Simulation summary

With r2SCAN meta-GGA, we obtain for YbCr2Si2 in I4/mmm (remark: 4f moments left out) a D(E) averaged from about 0.4 eV below to about 0.4 eV above EF of 0.635 states/eV per atom, a spin polarisation near the Fermi level of 26.08 % and a largest atomic spin magnetic moment of 0.312 μ_B.
With DFT (PBEsol), we obtain for In6Al7 in R-3m a D(E) averaged from about 0.4 eV below to about 0.4 eV above EF of 0.400 states/eV per atom.
Calculations on neutral interstitial boron (B_i) in Ti3SiCN in P-3m1 (supercell of 48 atoms) with SCAN+rVV10 yield a D(E) averaged from about 0.4 eV below to about 0.4 eV above EF of 0.351 states/eV per atom.
Calculations on Ca3Cu4Si2 in C2/m with optB88-vdW yield a D(E) averaged from about 0.4 eV below to about 0.4 eV above EF of 0.460 states/eV per atom.
Calculations on a substitutional arsenic impurity at the phosphorus site (As_P) in Y8ZnP3Te4 in R-3m (1 out of 6) with optB88-vdW yield a D(E) averaged from about 0.4 eV below to about 0.4 eV above EF of 0.444 states/eV per atom.
Calculations on Zr2CoNiGe2 in Pmc2_1 with HISS yield a D(E) averaged from about 0.4 eV below to about 0.4 eV above EF of 0.352 states/eV per atom.
Calculations on Sc2Cr2CSi2 in C2/m with DFT-LDA yield a D(E) averaged from about 0.4 eV below to about 0.4 eV above EF of 0.462 states/eV per atom.
With HISS, we obtain for Si substituting for Sn in ScPdCuSn in F-43m (1 in 8) a D(E) averaged from about 0.4 eV below to about 0.4 eV above EF of 0.223 states/eV per atom.
Calculations on Cu2CdSnBi2 in P-4m2 with DFT (PBEsol) (remark: doubtful) yield a D(E) averaged from about 0.4 eV below to about 0.4 eV above EF of 0.354 states/eV per atom and a ΔE_mix vs. F-43m CuSnBi and F-43m CuCdBi of 10.47 meV atom⁻¹.
With r2SCAN meta-GGA, we obtain for a substitutional hafnium impurity at the tantalum site (Hf_Ta) (site 1 of 2) in 6R-TaS2 in R3m (1 out of 8) (remark: doubtful: the cells may differ in a second way, such as a distortion that only some of them made, so their differences needn't come from the stated change) a D(E) averaged from about 0.4 eV below to about 0.4 eV above EF of 0.429 states/eV per atom.
With SG4, we obtain for a substitutional palladium impurity at the copper site (Pd_Cu) in Cu3Sn in P6_3/mmc (1 out of 18) a D(E) averaged from about 0.4 eV below to about 0.4 eV above EF of 0.287 states/eV per atom.
Calculations on TiTaNi2Si4 in Pmm2 with optB86b-vdW yield a D(E) averaged from about 0.4 eV below to about 0.4 eV above EF of 0.629 states/eV per atom.